Task: estimate the r2SCAN+rVV10 result for the band of the bend of OH bonded to Hf (mixed with the torsion of OH bonded to Si; one mode per cell) at the reacting site after the step O-HfCl2(OH)* + H2O → O-HfCl(OH)2* + HCl (earlier: HfCl4 binds at O-H and loses Cl as HCl, then H2O replaces the grafted group's Cl with OH, releasing HCl) on α-cristobalite SiO2(101) with 4.9 single silanols per nm² (1.6 nm² cell) (remark: the product may have lower forms; less sure, as it couples to atoms that were held).
Answer: portion of the band attributable to the stated motion 55 %

Q: What does r2SCAN+rVV10 give for the band of the bend of NH bonded to three Ru (mixed with the in-plane vibration of H bonded to three Ru; 2 modes per cell) at the reacting site after the step NH2* → NH* + H* (earlier: NH2 is adsorbed alone) on clean (0001) surface of ruthenium (1.0 nm² surface cell) (remark: the product may have lower forms)?
A: The portion of the band attributable to the stated motion is 66 %.

Task: estimate the r2SCAN+rVV10 result for the band of the wag of GeH2 bonded to Ge and Si (mixed with the twist of GeH2 bonded to Ge and Si; bend of SiH bonded to three Si; one mode per cell) at the reacting site after the step Ge2H6(g) → Ge2H5* + H* (at the two atoms of one dimer (bare Si and bare Si)) on H/Si(001)-(2×1) (fully covered apart from the reacting sites) (2.4 nm² surface cell) (remark: the product may have lower forms).
Answer: portion of the band attributable to the stated motion 50 %

Q: What does r2SCAN+rVV10 give for the band of the bend of OH bonded to two Zn (mixed with the twist of SiH2 bonded to two O; one mode per cell) at the reacting site after the step O-H* + O-SiH2(NHtBu)* → (O)2SiH2* + tBuNH2 (earlier: SiH2(NHtBu)2 binds at O-H and loses NHtBu as tBuNH2) on a-InGaZnO$_{4}$ with 6.9 surface OH sites per nm² (1.2 nm² surface cell) (remark: one small patch, and a learned potential made the glass; the product may have lower forms)?
A: The portion of the band attributable to the stated motion is 52 %.

Q: What does r2SCAN+rVV10 give for the band of the wag of NH2 bonded to Hf (mixed with the torsion of NH2 bonded to Hf; the lower in wavenumber of 2 such; one mode per cell) at the reacting site after the step N-Hf(NH2)(NMe2)2* + NH3 → N-Hf(NH2)2(NMe2)* + HNMe2 (earlier: Hf(NMe2)4 binds at N-H and loses NMe2 as HNMe2, then NH3 replaces the grafted group's NMe2 with NH2, releasing HNMe2) on (0001)-oriented β-Si$_{3}$N$_{4}$ with 6.0 NH$_{2}$ and 6.0 NH surface species per nm² (1.5 nm² surface cell) (remark: the product may have lower forms; less sure, as it couples to atoms that were held)?
A: The portion of the band attributable to the stated motion is 57 %.

Q: What does r2SCAN+rVV10 give for the band of the rock of CH3 bonded to Si (the higher in wavenumber of 2 such; 2 modes per cell) at the reacting site after the step SiMe3(NMe2) → SiMe3* + NMe2* on clean hexagonal La$_{2}$O$_{3}$(0001) (1.2 nm² surface cell) (remark: the product may have lower forms)?
A: The portion of the band attributable to the stated motion is 76 %.

Task: estimate the r2SCAN+rVV10 result for the band of the skeletal bend at Mo bonded to five F and three Rh (mixed with the Mo-F stretch of F bonded to Mo and Rh; the higher in wavenumber of 2 such; one mode per cell) at the reacting site after the step MoF6 → MoF5* + F* on clean (111) surface of rhodium (1.0 nm² surface cell) (remark: the product may have lower forms).
Answer: portion of the band attributable to the stated motion 29 %

Task: estimate the r2SCAN+rVV10 result for the band of the Hf-O stretch of OH bonded to two Hf (mixed with the bend of OH bonded to two Hf; the higher in wavenumber of 2 such; one mode per cell) at the reacting site before the step O-HfCl3* + H2O → O-HfCl2(OH)* + HCl (earlier: HfCl4 binds at O-H and loses Cl as HCl) on hydroxylated monoclinic HfO2(-111), with 2.3 terminal OH and 2.3 bridging OH per nm² (1.3 nm² cell) (remark: less sure, as it couples to atoms that were held).
Answer: portion of the band attributable to the stated motion 46 %